DFT results

Si (elemental silicon), H in an interstitial position (H_i), in the q = -1 charge state by DFT-PBEsol (remark: from a small supercell, whose images affect the defect strongly) -> d(H–Si) to the closest Si atom 1.79 Å, k_stretch(H–Si) for the nearest Si 0.7 eV/Å², H–Si distance (2nd to 4th nearest Si atoms) 2.44 Å, H–Si stretching force constant for the 2nd to 4th nearest Si atoms -0.6 eV/Å², H–Si distance (5th to 7th nearest Si atoms) 2.63 Å, radial spring constant between hydrogen and the 5th to 7th closest silicon atoms 0.7 eV/Å²